DFT results

* Hf₂TaS₂Se₄ in #8: PBEsol+SOC electronic density of states near the Fermi level (within about 0.2 eV) 0.404 states/eV per atom
* HfMn₂TeO₈ in #65: PBEsol+DMFT largest long-lived d-shell local moment in the paramagnetic state 3.056 Bohr magnetons, maximum short-time (τ = 0) d-shell moment 3.240 Bohr magnetons
* CoPd₆ in #12: MACE-MPA-0 (machine-learned potential) minimum optical phonon frequency ω_min at the Γ point (imaginary modes negative) 90.63 cm⁻¹
* As₂S₂Se in #166, under biaxial strain of -0.75% in the (0001) plane: r2SCAN electron band mass 0.18 m₀
* CoNiAgCu in Pmm2, -1% uniaxial strain along [001]: r2SCAN magnetization M 0.64 μ_B/atom
* C₂H₆Cl₅SeTa in #36, under biaxial strain of +1% in the (001) plane: PET-OMat-S+D3(BJ) (machine-learned potential) cell volume per atom 17.5 Å3/atom
* CrV₂Tl₃O₆ in #12: r2SCAN calculated E_CBM − E_VBM over the mesh k-points only (may exceed the true Eg, taken as 0 if below 0.1 eV) 0.00 eV
* Al₃Ga₅N₈ in #160: r2SCAN cell volume per atom 11.1 Å3/atom
* RbMnSb in P4/nmm: vdW-DF-C09 calculated minimum direct band gap 0.745 eV
* SnIn₃Pt₄ in #139: rev-vdW-DF2 (remark: doubtful: it includes the strain energy of another functional's geometry) E_form -0.22 eV atom⁻¹
* Zr₃AgC₂ in #194: PET-OMat-S (machine-learned potential) modulus of rigidity (Hill average) 64.21 GPa, VRH-averaged elastic modulus E 165.4 GPa, elastic constant C11 261.1 GPa, elastic constant C12 83.19 GPa, elastic constant C13 75.34 GPa, elastic constant C33 192.9 GPa
* ScYCTe in #186: r2SCAN+rVV10+SOC electronic density of states near the Fermi level (within about 0.2 eV) 0.172 states/eV per atom
* RuTiBa₄O₈ in #65, -1.5% strain applied along the [010] axis: r2SCAN largest on-site spin moment 1.414 Bohr magnetons, ΔE vs. the undeformed cell 1.951 meV per atom, uniaxial stress (tension positive) -2.540 GPa
* SnO2, sheet: LDA electron band mass 0.35 m₀
* AlFeSi₂ in #63, +1.5% strain applied along the [001] axis: r2SCAN longest Al bond length in the first coordination shell 2.862 angstrom, mean transverse normal strain -0.356 %
* Bi₂Te₃O₁₀ in #15, under biaxial strain of -2.25% in the (001) plane: MACE-MPA-0 (machine-learned potential) (remark: doubtful: it relaxed to a cell whose proportions differ from the given one's by over 8%) ΔE vs. the undeformed cell 3.179 meV per atom, mean in-plane stress σ∥ (positive = tensile) -1.357 GPa